First-principles data

* In$_{2}$LaO$_{4}$I (P4/mmm): GGA-PBEsol (remark: without LO-TO splitting) top zone-centre optical mode 503 cm^-1